Calculations on the Mn1 S2 Zn1(11-20) surface (P3m1, trigonal) (7.7 Å film) with DFT (r2SCAN) (remark: not the ground state) yield a largest spin moment on one atom of 4.423 μB.